Crystal & Symmetry & Method & Result \\
\hline
HfZrAl & P6_3/mmc & r2SCAN meta-GGA & average Hf Bader charge 0.43 e; average Zr Bader charge 0.73 e; average Al Bader charge -1.16 e \\
PbSnCl6 & R-3 & r²SCAN+rVV10 & occupation n_3p per Cl atom 5.4; centroid of the occupied Cl 3p PDOS (E_VBM = 0) -1.61 eV \\